With r²SCAN, we obtain for the (010) surface plane of LiCu2PS4 [Pmn2_1] a surface energy of 0.29 J/m2.

With r2SCAN+rVV10, we obtain for the (112) surface plane of Li12InAl3Sb8 [P-4] (remark: may be polar) a surface energy of 0.55 J/m2.

Calculations on the (001) surface of Tl2Pd3Se4 [Fmmm] with r2SCAN+rVV10 yield a surface energy of 0.26 J/m2.

Calculations on the (001) surface plane of TiGe3O8 [C2/m] with r²SCAN yield a surface energy of 1.10 J/m2.

Calculations on the (101) surface of Ge2Si [P-42m] with r²SCAN (remark: may be polar) yield a surface energy of 1.38 J/m2.

With r²SCAN, we obtain for the (210) surface plane of NiPtSi [Pnma] (no spin) a surface energy of 1.49 J/m2.

With r²SCAN, we obtain for the (010) surface of La2Ni2Se [Cmmm] (no spin) a surface energy of 0.32 J/m2.

Calculations on the (130) surface plane of Zr2AuN [Cmcm] with r²SCAN yield a surface energy of 1.89 J/m2.

With r²SCAN, we obtain for the (001) surface plane of Al2TeO6 [Pnma] a surface energy of 1.92 J/m2.

With r²SCAN, we obtain for the (10-10) surface of HfTaMn4 [P-6m2] a surface energy of 2.30 J/m2.

Calculations on the (001) surface of Cd3Te2Br2 [P-4m2] with r2SCAN+rVV10 yield a surface energy of 0.13 J/m2.

Calculations on the (211) surface of Pr3Sm2Ge3 [P4/m] with r²SCAN yield a surface energy of 0.96 J/m2.

With r²SCAN, we obtain for the (22-1) surface plane of lanthanum tungsten nitride (LaWN3) [C2/c] a surface energy of 1.21 J/m2.

Calculations on the (110) surface plane of Bi3SbO8 [P-1] with r²SCAN yield a surface energy of 0.72 J/m2.

With r²SCAN, we obtain for the (11-20) surface plane of Nb3GaSi5 [P3_121] a surface energy of 2.10 J/m2.

Calculations on the (11-20) surface plane of MoAlSi [P3_212] with r²SCAN yield a surface energy of 2.26 J/m2.

Calculations on the (001) surface plane of BaPbS2 [P2_1/c] with r²SCAN yield a surface energy of 0.31 J/m2.

Calculations on the (100) surface of BaTi3O7 [C2/m] with r²SCAN yield a surface energy of 0.84 J/m2.

With r²SCAN, we obtain for the (20-23) surface plane of Ta3C2 [P6_3mc] a surface energy of 2.89 J/m2.

Calculations on the (11-21) surface of YZr2 [P6/mmm] with r²SCAN yield a surface energy of 1.61 J/m2.

Calculations on the (10-1) surface of ZnGaAlGeN4 [P21] with r²SCAN yield a surface energy of 1.97 J/m2.

Calculations on the (100) surface plane of RhPd4Ga2Ge [Pbam] with r2SCAN+rVV10 yield a surface energy of 1.44 J/m2.

Calculations on the (10-13) surface of Si2C2H [P3m1] with r2SCAN+rVV10 (remark: may be polar) yield a surface energy of 2.65 J/m2.

With r²SCAN, we obtain for the (100) surface of CaHf7O15 [P1] a surface energy of 1.13 J/m2.